crystal	space group	theory	calculated E<sub>g</sub>^dir [eV]
Sr2GeO4	P21/c	GGA-PBEsol	3.687